First-principles data

formula  space group  case  functional  remark  result  experiment
MnRh2In  #123  (001)-plane biaxial strain: +2%  HSE06  -  D(E) averaged from about 0.2 eV below to about 0.2 eV above E_F 0.206 states/eV per atom; spin polarization near the Fermi level -14.38 %; largest local spin magnetic moment μ_spin 4.346 μB; energy difference ΔE with respect to the unstrained lattice 9.891 meV/atom; mean in-plane normal stress in the tension-positive convention 4.992 GPa  -
Ba2Cu4Zn3Ga  #115  -  r2SCAN  -  mass density 6.479 g/cm³; mean nearest-neighbour distance 2.692 angstrom; cell parameter a 4.496 angstrom; c lattice constant 10.07 angstrom; avg. 1NN shell distance (Cu site) 2.552 angstrom  -
BaMnOsO6  #149  up-up-down spin configuration  HSE06  -  largest local spin magnetic moment μ_spin 2.582 μB  -
Li2InAlSSe3  P1  -  LDA  -  m_e* 0.26 m_e  -
Ti6MoCo5  #71  -  SevenNet-0 (machine-learned potential)  -  E_f -0.44 eV/atom  -
Ag2CdGeSeTe3  #40  -  LDA  doubtful: it includes the strain energy of another functional's geometry  E_f 0.02 eV/atom  -
Hg3BiI3  #6  uniaxial strain ε = -4.5% along [010]  MN15-L  -  R(589 nm) 30.30 %; index of refraction at 589 nm 3.203; extinction coefficient κ (λ = 589 nm) 0.846; index of refraction at 193 nm 1.612; extinction coefficient κ (λ = 193 nm) 1.553  -
SrFeBi2O6  #146  uniaxial strain ε = +1% along [0001]  PET-OMat-S (machine-learned potential)  -  cell volume per atom 15.3 Å³ per atom  -
Fe2CoPd  #139  -  PBEsol  -  cell volume per atom 12.0 Å³ per atom  -
Au2CuSn  #225  -  WC  -  cell volume per atom 17.3 Å³ per atom  -
InAl5PSb5  P3m1  -  PET-OMat-S (machine-learned potential)  -  E_f -0.16 eV/atom  -
C4H6N4O3Se2  #2  -  DD-RSH-CAM  -  computed direct band gap 6.187 eV  -
MgGeO3 (magnesium metagermanate)  #11  -  LDA  doubtful: it includes the strain energy of another functional's geometry  E_f -2.38 eV/atom  MgGeO3 (phase not stated): formation enthalpy = -1208.3 kJ/mol, or -2.5046 eV/atom (298 K)
Na2LaYS4  #10  -  BLYP  doubtful: it includes the strain energy of another functional's geometry  E_f -2.07 eV/atom  -
CsKOsO4  #82  -  LDA  doubtful: it includes the strain energy of another functional's geometry  E_f -1.57 eV/atom  -
CaLa2RhO6  #148  -  HSE12  -  net spin moment 0.10 μ_B/atom  -